GW (G0W0@PBE) predicts that AlGa2PAs2 (Imm2) has a computed VBM–CBM gap of 1.94 eV. Experimentally, SnS2 (P-3m1) has a band gap of 2.22 eV (single crystal, n-type, grown by chlorine vapor transport). PBE0@PBE predicts that SnS2 (Fd-3m) (+1.6% [111] uniaxial strain) has a computed VBM–CBM gap of 2.67 eV.